Calculated properties

## amorphous InGaZnO4, O atom (bonded to 2 In and 2 Zn; to 2 In and 1 Zn without the defect; 2.60 Å from the defect) at an O vacancy holding two H (charge 0; as one H on metal and a hydroxyl; the missing O was bonded to 3 In; nearest metals In at 2.0 Å, In at 2.2 Å, In at 2.3 Å, Zn at 3.0 Å and In at 3.2 Å)
r2SCAN results
remark: such values missed their lab check; a learned potential made the glass; includes a lasting rearrangement of the glass
¹⁷O quadrupolar coupling constant C_Q: 2.76 MHz
asymmetry parameter η of the electric field gradient tensor: 0.57

## t-HfO₂ (001) slab in vacuum (P42/nmc, 2 cation layers), indexed on a 3.6 × 3.6 × 5.2 Å cell, with 2 H2O taken up on each face per 25 Å² cell
r²SCAN+rVV10 results
remark: not checked against measurements; it may have no barrier to the lower form; sensitive to the arrangement of H; only metastable
average bond length d of H₂O with 2 cation neighbors on the lower-vacuum-level side: 2.36 Å
mean Bader charge on H₂O coordinated to 2 cations on the lower-vacuum-level side: 0.00 e

## reaction Ru(cymene)(chd)* → Ru(chd)* + cymene* on Ru(10-15) precovered with 5.9 NH per nm², 1.69 nm² cell, chd: 1,3-cyclohexadiene, cymene: p-cymene
harmonic transition-state theory on optB88-vdW//rev-vdW-DF2 results
remark: the same calculation in rev-vdW-DF2 missed its lab check on clean surfaces' barriers; the layer rearranges into a higher form than its reference, and a lower one may exist; an adsorbate's ring lies on the surface, and has nearly left its metal; an adsorbed state may be short-lived; the barrier may be far too high, as the path may not begin at the reactant's lowest pose; the search may have missed a lower arrangement of the layer; may be too fast, as any rise to the separated fragments isn't counted
decadic logarithm of the forward rate coefficient in s⁻¹ at 200 °C: 1.8
decadic logarithm of the forward rate coefficient in s⁻¹ at 300 °C: 3.8
decadic logarithm of the forward rate coefficient in s⁻¹ at 400 °C: 5.2

## non-crystalline Ga-Zn oxide of metal composition Ga:Zn = 1:2, Zn atom (bonded to 4 O; 3.47 Å from the defect) at interstitial H (charge +1; as a hydroxyl; nearest metals Zn at 2.4 Å, Zn at 2.5 Å, Ga at 2.6 Å, Zn at 2.7 Å and Ga at 3.4 Å)
r2SCAN results
remark: such values missed their lab check; a learned potential made the glass; includes a lasting rearrangement of the glass
electric quadrupole interaction constant C_Q(⁶⁷Zn): 18.4 MHz
asymmetry parameter η of the electric field gradient tensor: 0.67

## low-cristobalite SiO₂(101) carrying 4.9 single (Q³) SiOH groups per 100 Å², reaction O-W(NtBu)2(NMe2)* + NH3 → O-W(NtBu)2(NH2)* + HNMe2 (co-reactant's ligand exchange; following O-H* + W(NtBu)2(NMe2)2 → O-W(NtBu)2(NMe2)* + HNMe2; the grafted W is bonded to one O of the surface), 1.63 nm² cell
transition-state theory on HSE06-D3(BJ)//r²SCAN+rVV10 results
remark: r2SCAN+rVV10 missed its lab check on barriers; a higher saddle may lie on the way; the products lie above the transition state
log10 of the number of barrier crossings per second per free site from the gas at 1 Torr and 100 °C: -3.3
log10 of the number of barrier crossings per second per free site from the gas at 1 Torr and 200 °C: -2.4
log10 of the number of barrier crossings per second per free site from the gas at 1 Torr and 300 °C: -1.8
log10 of the number of barrier crossings per second per free site from the gas at 1 Torr and 400 °C: -1.4
log10 of the first-order rate constant in s⁻¹ for barrier crossing from the adsorbed state at 100 °C: -1.5
log10 of the first-order rate constant in s⁻¹ for barrier crossing from the adsorbed state at 200 °C: 1.1

## AlI* + H* → Al* + HI* on the Al-terminated Ni₂Al₃(101̄1) surface
rev-vdW-DF2 results
remark: this method puts whole depositions too far uphill
ΔrE for separately adsorbed species: 1.74 eV

## the reaction SiH3Cl* → SiH3* + Cl* on Si-terminated tetragonal MoSi2(112) precovered with 1.8 C6H6 per nm², 1.65 nm² cell
rev-vdW-DF2 results
remark: this method missed its lab check on clean surfaces' barriers
activation energy (Ea) relative to the adsorbed reactant state: 0.62 eV
transition-state energy relative to the gas-phase reactant: 0.19 eV

## an extra Rh atom in amorphous Nb2O5, charge +3, Fermi level at mid-gap, mean over cells' lowest sites
PBEsol on r²SCAN geometries results
remark: not checked against measurements; a learned potential made the glass
solution energy with bulk rhodium as the reference state: -0.10 eV
dissolution energy with respect to a free Rh atom: -6.77 eV

## reaction Ir(EtCp)(chd)* → Ir(cyclo[C(CHCH3)CHCHCHCH])(chd)* + H* on Ir(211) precovered with 5.5 H per nm², 1.82 nm² cell, chd: 1,3-cyclohexadiene
r²SCAN+rVV10//rev-vdW-DF2 results
remark: the same calculation in rev-vdW-DF2 missed its lab check on clean surfaces' barriers; the clean surface's value is doubtful
ΔETS relative to the clean surface (gas-phase reference for both): 1.84 eV

## Pca2₁ HfO₂ with Ba on 6.25% and Ta on 12.5% of the cation sites, stress-free, one quasi-random Hf26Ta4Ba2O64 cell
r2SCAN results
remark: not checked against measurements
average high-frequency dielectric constant ε∞: 4.83

## non-crystalline Ga-Zn oxide of metal composition Ga:Zn = 1:5, metal with the most spin at an O vacancy holding one H (charge 0; with one electron trapped on metals)
HSE06 on r²SCAN geometries results
remark: not checked against measurements; a learned potential made the glass; the isotropic part lacks core polarization; such forms are almost never the stable ones; most sites may ionize in a larger cell
mean signed A_iso of ⁶⁷Zn over 12 sites where that is Zn: 426 MHz
minimum Fermi contact coupling A_iso of ⁶⁷Zn over the 12 sites where that is Zn: 350 MHz
isotropic hyperfine coupling constant of ⁶⁷Zn, highest value over 12 sites where the atom is Zn: 668 MHz
1σ scatter of the zinc-67 isotropic hyperfine interaction over 12 sites where that metal is Zn: 97 MHz
isotropic ⁶⁷Zn hyperfine coupling (mean over the 3 sites where it's bonded to 2 O): 560 MHz
isotropic ⁶⁷Zn hyperfine coupling (mean over the 9 sites where it's bonded to 3 O): 381 MHz

## third intermediate in the aqueous cleavage of the Si-Si bond of SiH2F-SiH3 (a cluster model of silicon) by NH2O⁻, 3 further explicit waters, etchant at 1 mol/L, associative path; at this point: with the bond broken and a new group on the center
ωB97M-V/SMD//B3LYP-D4 results
IAO net charge q(Si) of the central atom: 1.41 e
q_IAO(leaving Si): -0.29 e

## the reaction N2H4* → NH2NH* + H* on Mo(110) precovered with 2.3 acac per nm², 1.75 nm² cell, acac: acetylacetonate
harmonic transition-state theory on optB88-vdW//rev-vdW-DF2 results
remark: the same calculation in rev-vdW-DF2 missed its lab check on clean surfaces' barriers; the layer has a lower arrangement that the search missed
decadic logarithm of the forward rate coefficient in s⁻¹ at 200 °C: 4.2
decadic logarithm of the forward rate coefficient in s⁻¹ at 300 °C: 5.8
decadic logarithm of the forward rate coefficient in s⁻¹ at 400 °C: 6.9
log10 of the site-normalized backward rate constant in s⁻¹ at unit coverages, 300 °C: 0.0

## non-crystalline In-Zn oxide of metal composition In:Zn = 5:1, O atom (bonded to 3 In and 1 Zn; 2.88 Å from the defect) at an O vacancy holding one H (charge +1; as H on metal; the missing O was bonded to 1 In and 2 Zn; nearest metals Zn at 1.8 Å, Zn at 1.9 Å, In at 2.0 Å, In at 3.2 Å and In at 3.7 Å)
r2SCAN results
remark: such values missed their lab check; a learned potential made the glass
¹⁷O quadrupolar coupling constant C_Q: -1.87 MHz
asymmetry parameter η of the electric field gradient tensor: 0.89

## extra O atom at an interstitial site near the SiO₂/Si₃N₄ interface, 1.5 Å into the amorphous Si3N4 from interface 2, bonded to 3 Si at charge +2, bonded to 2 Si at charge -2
HSE06 results
remark: one site in one model; the glass itself may hold the carrier; includes a wider rearrangement of the stack; the defect moves or rebonds away from this site; this method missed its lab check; includes rebonding
ε_vert(+1→0) − E_VBM(a-Si₃N₄): 2.81 eV
relaxation energy after the vertical transition from charge +1 to 0: 2.53 eV
ΔQ = (Σ mi ΔR_i²)^½ between charge states +1 and 0: 13.0 amu^½ Å

## Os2Al3 [I4/mmm]
PBEsol on rescaled r²SCAN geometries results
bulk DOS at the Fermi level: 0.339 states/(eV atom)

## Ru(Me-amd)2(CO)2 adsorbed on Al-terminated RuAl(100) precovered with 4.3 C2H5 per nm², 1.61 nm² cell, Me-amd: N,N'-dimethylacetamidinate
rev-vdW-DF2 results
remark: this method missed its lab check on clean surfaces
adsorbate binding energy (negative = attractive): -0.93 eV

## O vacancy with added Cl near the interface of nitrided SiO2 on the polar faces of 4H-SiC, 0.9 Å into the amorphous SiO2 from interface 1, the Si face, (0001), of 4H-SiC against nitrided SiO2
HSE06 results
remark: one site in one model; this method missed its lab check
Fermi-contact term A_iso for Si-29, atom of highest spin density, q = 0: -1079.9 MHz

## TS1 for Sc–O cleavage by HCl in the Sc₂O₃ cluster model Sc(OH)F(H₂O)-OSc(OH)₂(H₂O) in aqueous solution, 3 further explicit waters, etchant at 1 mol/L, its parts already together, a path on which the metal first binds the new group; at this point: Sc-Cl forms
B3LYP-D4/C-PCM results
imaginary frequency magnitude: 81 cm⁻¹
forming Sc–Cl bond distance: 3.165 Å
angle of the bond being formed to the leaving-group bond: 78 °

## zinc-blende GaAs, Os_Ga center, charge 0, spin 1/2, about C3v symmetry, nucleus: As with 1 Os at 2.40 Å and 3 Ga at 2.46 Å, 2.4 Å from the atom with the most spin
HSE06 results
remark: sensitive to the k-mesh
CQ(⁷⁵As): -60.7 MHz
ηQ: 0.00
atomic spin population (Voronoi partitioning): 0.086 electrons
net s-electron spin within the atom's projector augmented-wave sphere: 0.006 electrons
integrated p spin density inside the atomic PAW sphere: 0.027 electrons
integrated d spin density inside the atomic PAW sphere: 0.001 electrons

## h-BN [P6₃/mmc], B_N-B_N pair, at the measured lattice, charge -1, spin 1/2, about Cs symmetry, nucleus: N with 3 B at 1.44 to 1.45 Å, 3.61 Å from the atom with the most spin, mean of 2 alike
r²SCAN on HSE06 geometries results
remark: in a test radical the isotropic part was over 25% off the all-electron value
isotropic part of the nitrogen-14 hyperfine tensor: 1.72 MHz
¹⁴N dipolar HFCC A_dip (A∥ = A_iso + 2A_dip): 0.50 MHz

## SiH₃SiH₂ on Ru/Si-terminated RuSi(110) (CsCl type) with 12.3 O/nm² precoverage, 0.97 nm² cell
r²SCAN+rVV10//rev-vdW-DF2 results
remark: the same calculation in rev-vdW-DF2 missed its lab check on clean surfaces; the surface itself rearranges; the layer rearranges into a lower form than its reference; a bond is so stretched that an adsorbate may be little more than its pieces; an adsorbed state may be short-lived; the search may have missed a lower arrangement of the layer; may include a further rebuilding of the surface; the clean surface was searched harder than the layer
E_ads − E_ads(clean surface), positive if weaker: 2.19 eV

## initially clean InP(110) after adsorption of 1.4 I atoms per nm², 1.47 nm² cell
r²SCAN+rVV10 results
remark: from a provisional projection
mean I-P ICOHP for added I bonded to 1 P: -4.53 eV
mean ICOBI per I–P bond, added I with 1 P neighbours: 0.93

## Si(100)-(2×1) surface made up of H–Si–Si–OH dimers with all OH groups on one side of the row, band of the Hf-O stretch of O bonded to Hf and Si (mixed with the motion of the slab's own bonds; Si-O stretch of O bonded to Hf and Si; one mode per cell) at the reacting site before the step O-H* + O-HfCl3* → (O)2HfCl2* + HCl (earlier: HfCl4 binds at O-H and loses Cl as HCl), 1.2 nm² cell
PBEsol results
harmonic wavenumber: 484 cm⁻¹

## w-AlN, Mg_Al-Li_Al pair, charge 0, spin 3/2, about Cs symmetry, nucleus: Al with 4 N at 1.87 to 1.89 Å, 5.0 Å from the atom with the most spin, mean of 2 alike
PBEsol on HSE06 geometries results
quadrupole coupling constant CQ(²⁷Al): 2.85 MHz
atomic spin population (Voronoi partitioning): 0.001 electrons

## amorphous In-Ga-Zn oxide (In:Ga:Zn = 5:1:3), metal with a share of the trapped electrons at an O vacancy (charge 0)
HSE06 on r²SCAN geometries results
remark: such values missed their lab check; a learned potential made the glass
mean abs(C_Q) of ⁷¹Ga for 5 sites with Ga as that atom: 18.3 MHz
smallest magnitude of the ⁷¹Ga quadrupole coupling constant C_Q over 5 sites where the metal is Ga: 13.3 MHz
⁷¹Ga QCC magnitude (C_Q), max. of 5 sites where the metal is Ga: 28.0 MHz
1σ spread in the absolute ⁷¹Ga quadrupole coupling constant C_Q across 5 sites where the atom is Ga: 5.8 MHz

## germanium (100) surface in the 2×1 reconstruction with one bromine atom at each end of every dimer, etch step Br2(g) → Br (on a further Ge) + Br (on the site's neighbour Ge and the site's own Ge), with the surface's Ge-Ge (the named bond) parted (the first reaction of Br2 near the Ge-Ge back bond of (*Ge)2(*GeBr)GeBr), 1.28 nm² cell
transition-state theory on RPBE//r²SCAN+rVV10 results
remark: r2SCAN+rVV10 missed its lab check on barriers; a higher saddle may lie on the way; another bond may react more easily
decadic logarithm of the barrier-crossing frequency per vacant site in s⁻¹ from the gas at 1 Torr and 25 °C: -35.9
decadic logarithm of the barrier-crossing frequency per vacant site in s⁻¹ from the gas at 1 Torr and 250 °C: -19.6
decadic logarithm of the barrier-crossing frequency per vacant site in s⁻¹ from the gas at 1 Torr and 600 °C: -10.8

## a free-standing (10-10) film of 6 cation layers cut from wurtzite (P63mc) ZnO, 2×1 cell, bare, doped with 1 Ga for Zn and 1 N for O per 34 Å² cell, dopants in the outermost cation layer
PBEsol on r²SCAN+rVV10 geometries results
remark: the same calculation in r2SCAN+rVV10 missed its lab check
Ga segregation energy relative to the film centre, negative when favourable: -0.690 eV per Ga

## Al₄Sb₃As [P4̄3m], Cr_Al center, an ordered alloy
r²SCAN+rVV10 with HSE06 band edges results
remark: this method missed its lab check
maximum stable charge state: 1 e
lowest stable defect charge state: -1 e

## aqueous-phase oxidation by the ClO⁻ anion of the Si-Si bond in SiHF-Si on a silicon (100) surface modeled by an edge of a ten-atom silicon cage with H termination, 3 further explicit waters, etchant at 1 mol/L, multistep oxidation
ωB97M-V/C-PCM//B3LYP-D4 results
remark: this method missed its lab check; only the oxidant's O transfer was searched, and its Cl transfer may be much faster
Gibbs free energy barrier at 25 °C (largest rise from the reactants or any preceding minimum): 36.6 kJ/mol
base-10 logarithm of the per-bond Eyring rate in s⁻¹ at 25 °C and an etchant concentration of 1 mol L⁻¹: 6.4

## amorphous In-Ga-Zn oxide (In:Ga:Zn = 1:4:1), Ga atom (bonded to 4 O at 1.80 to 1.86 Å), defect-free, quenched sample 6
HSE06 on r²SCAN geometries results
remark: such values missed their lab check; a learned potential made the glass
⁷¹Ga C_Q: -18.5 MHz

## 4-layer GaS with AbbA CaaC BccB CbbC stacking, sites lettered from the bottom, anions in capitals
rev-vdW-DF2 with spin-orbit coupling results
remark: not checked against measurements
VBM relative to the vacuum level above (at 0.10 of the way from Γ to K): -5.909 eV
layer 1 character of the valence-band maximum (bottom layer = 1): 15 %
layer 2 character of the valence-band maximum (bottom layer = 1): 39 %
layer 3 character of the valence-band maximum (bottom layer = 1): 34 %
layer 4 character of the valence-band maximum (bottom layer = 1): 12 %
CBM energy at the Γ point referenced to the top-surface vacuum level: -4.159 eV